Simulation summary

PBEsol run on CsRbTl2BrCl5 [Imm2] finished: average nearest-neighbor distance around Rb (CN = 12) = 3.958 Å